{"formula": "rhombohedral Mn2AuC", "sg": "R-3m", "xc": "PET-OMat-S (machine-learned potential)", "energy of formation [eV/atom]": -0.07}
{"formula": "monoclinic ordered CsPbI1.75Cl1.25", "sg": "Pm", "xc": "DFT (PBEsol)", "energy of formation [eV/atom]": -1.34}
{"formula": "Y2Ni2Ga", "sg": "Immm", "xc": "DFT-LDA", "remark": "doubtful: it includes the strain energy of another functional's geometry", "energy of formation [eV/atom]": -0.59}
{"formula": "monoclinic La4BBrCl4", "sg": "C2/m", "xc": "r2SCAN+SOC", "remark": "doubtful: it includes the strain energy of another functional's geometry", "energy of formation [eV/atom]": -1.94}
{"formula": "monoclinic SrMg4O5", "sg": "C2/m", "xc": "DFT-LDA", "remark": "doubtful: it includes the strain energy of another functional's geometry", "energy of formation [eV/atom]": -3.03}
{"formula": "hexagonal SrPdP", "sg": "P-6m2", "xc": "DFT-LDA", "remark": "doubtful: it includes the strain energy of another functional's geometry", "energy of formation [eV/atom]": -1.05}
{"formula": "monoclinic CdGa5Al5O16", "sg": "Cm", "xc": "r2SCAN+D3(BJ)", "energy of formation [eV/atom]": -2.59}
{"formula": "AuBiAs", "sg": "P213", "xc": "r2SCAN+rVV10", "energy of formation [eV/atom]": 0.00}
{"formula": "Ta5Ru6Ni", "sg": "Immm", "xc": "BEEF-vdW", "remark": "doubtful: it includes the strain energy of another functional's geometry", "energy of formation [eV/atom]": -0.32}
{"formula": "Fe6AlGaB", "sg": "P-6", "xc": "DFT (r2SCAN)", "energy of formation [eV/atom]": -0.16}
{"formula": "monoclinic BiSbSeTe2", "sg": "Cm", "xc": "rev-vdW-DF2", "energy of formation [eV/atom]": -0.21}
{"formula": "cubic Ba3Pt4Sn4", "sg": "I-43m", "xc": "DFT-LDA", "energy of formation [eV/atom]": -0.74}
{"formula": "orthorhombic ordered MnAl2.5Ga0.5", "sg": "Cmmm", "xc": "DFT (r2SCAN)", "energy of formation [eV/atom]": -0.19}
{"formula": "monoclinic Ca2Pt2In3Sn", "sg": "Cm", "xc": "DFT-LDA", "remark": "doubtful: it includes the strain energy of another functional's geometry", "energy of formation [eV/atom]": -0.76}
{"formula": "MoCo8", "sg": "I4/mmm", "xc": "BEEF-vdW", "remark": "doubtful: it includes the strain energy of another functional's geometry", "energy of formation [eV/atom]": 0.10}
{"formula": "tetragonal Zr4NiGa", "sg": "P4/mcc", "xc": "hybrid DFT (HSE06)", "energy of formation [eV/atom]": -0.37}
{"formula": "YNbSi", "sg": "P4/nmm", "xc": "DFT (PBEsol)", "energy of formation [eV/atom]": -0.68}
{"formula": "orthorhombic VFe2C", "sg": "Pna21", "xc": "SevenNet-0 (machine-learned potential)", "energy of formation [eV/atom]": -0.23}
{"formula": "rhombohedral Hf2TaS3Se3", "sg": "R3", "case": "ultrathin sheet, 1L", "xc": "rVV10", "energy of formation [eV/atom]": -1.17}
{"formula": "monoclinic TaSnPt2Se8", "sg": "Pm", "xc": "PET-OMat-S (machine-learned potential)", "remark": "doubtful: it includes the strain energy of another functional's geometry", "energy of formation [eV/atom]": -0.44}
{"formula": "SrCuGe", "sg": "P63/mmc", "xc": "r2SCAN+SOC", "remark": "doubtful: it includes the strain energy of another functional's geometry", "energy of formation [eV/atom]": -0.47}
{"formula": "monoclinic ordered HgS0.6Se0.4", "sg": "C2", "xc": "PET-OMat-S (machine-learned potential)", "energy of formation [eV/atom]": -0.15}
{"formula": "CaBi2O6", "sg": "P-31m", "xc": "SCAN", "energy of formation [eV/atom]": -1.45}
{"formula": "Nb3V2Tl", "sg": "Cmmm", "xc": "PET-OMat-S (machine-learned potential)", "energy of formation [eV/atom]": 0.21}
{"formula": "NiCu4", "sg": "I4/m", "xc": "DFT (r2SCAN)", "energy of formation [eV/atom]": 0.02}
{"formula": "trigonal Ca2MgO3", "sg": "P-3m1", "xc": "DFT (r2SCAN)", "energy of formation [eV/atom]": -3.06}
{"formula": "monoclinic Sr4Nb3SbO14", "sg": "Cm", "xc": "DFT (r2SCAN)", "energy of formation [eV/atom]": -3.01}
{"formula": "tetragonal SrRhSn", "sg": "P4/nmm", "xc": "DFT (r2SCAN)", "energy of formation [eV/atom]": -0.68}
{"formula": "ZnHg3Se4", "sg": "Cm", "xc": "MACE-MPA-0 (machine-learned potential)", "energy of formation [eV/atom]": -0.32}
{"formula": "monoclinic Ba2GeO4", "sg": "P21/m", "xc": "hybrid DFT (HSE06)", "energy of formation [eV/atom]": -2.54}
{"formula": "tetragonal Pb3Sn2S4Se", "sg": "I4mm", "xc": "hybrid DFT (HSE06)", "remark": "doubtful: it includes the strain energy of another functional's geometry", "energy of formation [eV/atom]": -0.47}
{"formula": "rhombohedral ordered K0.5Na0.5TcCl6", "sg": "R-3m", "xc": "SOGGA", "remark": "doubtful: it includes the strain energy of another functional's geometry", "energy of formation [eV/atom]": -0.89}